DFT results

compound  functional  DOS within ~0.2 eV of EF [states/eV per atom]
anyuiite (AuPb₂)  AM05  0.370